Calculated properties

crystal  space group  system  method  result
Pd3BiSbSe2  C2/m, no. 12  -  RPBE  DOS near EF (about ±0.4 eV) 0.356 states/eV per atom; mixing energy relative to Pd3Bi2Se2 and Pd3Sb2Se2 in the C2/m structure -12.85 meV per atom
ordered Hf0.25Zr0.75 (11-20) surface  P-6m2, no. 187  4.8 Å thick  r²SCAN  calculated Eg 0.0 eV